HSE run on monoclinic ZrO₂ [P2₁/c, No. 14], Nb_Zr–C_O center, in its lowest form at each charge (remark: the supercell may bias an open shell's anisotropy; not checked against measurements) finished: lowest principal value of the elastic dipole (positive if it expands the crystal) (charge -2, Fermi level at the valence band top) = 0.5 eV, middle principal value of the elastic dipole (positive if it expands the crystal) (charge -2, Fermi level at the valence band top) = 2.5 eV, highest principal value of the elastic dipole (positive if it expands the crystal) (charge -2, Fermi level at the valence band top) = 10.8 eV